We ran DFT-PBEsol on the (100) facet of RhIr$_2$Cr [I4/mmm] (thickness t = 7.5 Å) and found that its mean distance to the nearest neighbour is 2.541 Å, its distance between the film's outermost nuclei is 5.539 Å and its shortest distance between two atoms is 2.507 Å. We ran r²SCAN+D3(BJ) on a nanosheet of SnTeS$_4$ [Pmn2$_1$] (2L) and found that its mean distance to the nearest neighbour is 2.594 Å, its height between the outermost atoms is 9.012 Å and its mean spacing of the layers is 5.967 Å. We ran DFT-r2SCAN on the (110) surface of SrRhAuGa2 [P4/nmm] (6.5 Å film) and found that its mean distance to the nearest neighbour is 2.631 Å, its distance between the film's outermost nuclei is 4.556 Å and its shortest distance between two atoms is 2.383 Å. We ran DFT-PBEsol on the (11$\bar{2}$0) facet of Ir$_3$Mn [P$\bar{6}$m2] (thickness t = 6.7 Å) (remark: doubtful) and found that its mean distance to the nearest neighbour is 2.527 Å, its distance between the film's outermost nuclei is 5.464 Å and its shortest distance between two atoms is 2.482 Å.